DFT results

Within transition-state theory on ωB97M-V//r²SCAN+rVV10, the reaction Ru(cymene)(chd·H)* + H2 → RuH(cymene)(chd·H)* + H* (with that H on an atom that held the fragment) on β-Si3N4(0001) with 6.0 OH and 6.0 NH per nm², carrying the product of O-H* + Ru(cymene)(chd) → O-Ru(cymene)(chd·H)* (in-plane cell area 1.50 nm², pressure of the gas 10 Pa) (remark: not checked against measurements; a by-product's leaving isn't counted; a lower path may exist; a product has no bond to the surface, and might desorb; other bonds change too; the product can fall back, so it assumes a further step that takes 1 s; the slab has a lower form; with estimated vibrations) is found to have a log10 of the net rate per site in s⁻¹, ignoring competing reactions (150 °C) of -9.7, a log10 of the net rate per site in s⁻¹, ignoring competing reactions (250 °C) of -6.9, a log10 of the net rate per site in s⁻¹, ignoring competing reactions (350 °C) of -5.7 and a log10 of the net rate per site in s⁻¹, ignoring competing reactions (450 °C) of -6.1.
The reaction C5H7O2* + H2 → Hacac + H* at a full inhibitor layer of acetylacetone (enol) (bound by Hacac → C5H7O2* + H*; 2.6 per nm²) on pristine C54-TiSi$_{2}$(001) (in-plane cell area 1.57 nm², pressure of the gas 10 Pa) was studied in transition-state theory on optB88-vdW//r²SCAN+rVV10 (remark: r2SCAN+rVV10 missed its lab check on layers' densities and losses; from a constrained structure, not a true saddle; the slab has a lower form; with estimated vibrations), where its log10 of the net rate per site in s⁻¹, ignoring competing reactions (150 °C) equals -24.8, its log10 of the net rate per site in s⁻¹, ignoring competing reactions (250 °C) equals -18.6, its log10 of the net rate per site in s⁻¹, ignoring competing reactions (350 °C) equals -14.4 and its log10 of the net rate per site in s⁻¹, ignoring competing reactions (450 °C) equals -11.5.
Within transition-state theory on r²SCAN+rVV10, the reaction [C2F3O2]* + HfCl4 → Cl* + [C2F3O2]HfCl3* at a full inhibitor layer of CF3COOH (bound by CF3COOH → C2O2F3* + ½ H2; 6.3 per nm²) on pristine Ru(0001) (in-plane cell area 1.57 nm², pressure of the gas 10 Pa) (remark: not checked against measurements; from a constrained structure, not a true saddle; the top may be a constrained point on the way into the layer; with estimated vibrations) is found to have a log10 of the net rate per site in s⁻¹, ignoring competing reactions (150 °C) of -19.6, a log10 of the net rate per site in s⁻¹, ignoring competing reactions (250 °C) of -15.9 and a log10 of the net rate per site in s⁻¹, ignoring competing reactions (350 °C) of -13.4.
Within transition-state theory on rev-vdW-DF2//r²SCAN+rVV10, the reaction [C5HF6O2]* + Mo(CO)6 → [C5HF6O2]Mo(CO)5* + CO at a full inhibitor layer of hexafluoroacetylacetone (enol) (bound by Hhfac → C5HO2F6* + ½ H2; 2.8 per nm²) on bare TiN(100) (1.78 nm² cell, gas at 10 Pa) (remark: not checked against measurements; from a constrained structure, not a true saddle; its electronic state is in doubt; the final products' energy is unknown; with estimated vibrations) is found to have a log10 of the net rate per site in s⁻¹, ignoring competing reactions (150 °C) of -61.2, a log10 of the net rate per site in s⁻¹, ignoring competing reactions (250 °C) of -49.9 and a log10 of the net rate per site in s⁻¹, ignoring competing reactions (350 °C) of -42.2.
The reaction O-H* + Ru(acac)2(CO)2 → O-Ru(acac)(CO)2* + Hacac (Ru(acac)2(CO)2 = bis(acetylacetonato)dicarbonylruthenium) at a full inhibitor layer of (dimethylamino)trimethylsilane (bound by SiMe3(NMe2) + H* → SiC3H9* + C2H7N; 0.7 per nm²) on methylated amorphous SiO2 (a model of SiOCH), with 2.8 Si-CH3 and 1.4 OH per nm² (1.45 nm² cell, gas at 10 Pa) was studied in transition-state theory on ωB97M-V//r²SCAN+rVV10 (remark: not checked against measurements; from a constrained structure, not a true saddle; one patch of a glass that a learned potential made; the slab may have a lower form; the top may be a constrained point on the way into the layer; with estimated vibrations), where its log10 of the net rate per site in s⁻¹, ignoring competing reactions (150 °C) equals -15.4, its log10 of the net rate per site in s⁻¹, ignoring competing reactions (250 °C) equals -12.0 and its log10 of the net rate per site in s⁻¹, ignoring competing reactions (350 °C) equals -9.7.
Within transition-state theory on optB88-vdW//r²SCAN+rVV10, the reaction [C2F3O2]* + Ru(tmm)(CO)3 → [C2F3O2]Ru(tmm)(CO)2* + CO (Ru(tmm)(CO)3 = tricarbonyl(trimethylenemethane)ruthenium) at a full inhibitor layer of CF3COOH (bound by CF3COOH → C2O2F3* + ½ H2; 6.1 per nm²), less one molecule per cell, on pristine Cu(111) (in-plane cell area 1.48 nm², pressure of the gas 10 Pa) (remark: not checked against measurements; a higher saddle may lie on the way; no saddle was found; the products lie above the transition state; with estimated vibrations) is found to have a log10 of the net rate per site in s⁻¹, ignoring competing reactions (150 °C) of -19.7, a log10 of the net rate per site in s⁻¹, ignoring competing reactions (250 °C) of -16.1 and a log10 of the net rate per site in s⁻¹, ignoring competing reactions (350 °C) of -13.6.
Within transition-state theory on optB88-vdW//r²SCAN+rVV10, the reaction SiH(NMe2)3 → Si(NMe2)3* + H* (SiH(NMe2)3 = tris(dimethylamino)silane) at a full inhibitor layer of aniline (bound by aniline → C6H6N* + ½ H2; 2.7 per nm²) on pristine W(110) (in-plane cell area 1.48 nm², pressure of the gas 10 Pa) (remark: not checked against measurements; with estimated vibrations) is found to have a log10 of the net rate per site in s⁻¹, ignoring competing reactions (150 °C) of -14.0, a log10 of the net rate per site in s⁻¹, ignoring competing reactions (250 °C) of -12.1 and a log10 of the net rate per site in s⁻¹, ignoring competing reactions (350 °C) of -10.8.
Within transition-state theory on HSE06-D3(BJ)//r²SCAN+rVV10, the reaction O-H* + Hf(NO3)4 → O-Hf(NO3)3* + HNO3 at a full inhibitor layer of bis(dimethylamino)dimethylsilane (bound by SiMe2(NMe2)2 + H* → SiC4H12N* + C2H7N; 1.7 per nm²) on a-HfO$_{2}$ (6.7 OH/nm²) (in-plane cell area 1.19 nm², pressure of the gas 10 Pa) (remark: not checked against measurements; an unconfirmed saddle; one patch of a glass that a learned potential made; with estimated vibrations) is found to have a log10 of the net rate per site in s⁻¹, ignoring competing reactions (150 °C) of 4.0, a log10 of the net rate per site in s⁻¹, ignoring competing reactions (250 °C) of 3.2 and a log10 of the net rate per site in s⁻¹, ignoring competing reactions (350 °C) of 2.2.